With r2SCAN, we obtain for the coincidence interface of B20 CoSi(001) with Ti(0001) (CSL-type match of 6:15 surface cells, in-plane rotation 0°, Ti strain 3.4% and -0.5%) (remark: an idealized interface; the partner is strained, as a thick film wouldn't be; the partner has distorted; the interface was relaxed in a higher electronic state) a shortest Co-Ti distance across the interface of 2.24 Å and a shortest Si-Ti distance across the interface of 2.48 Å.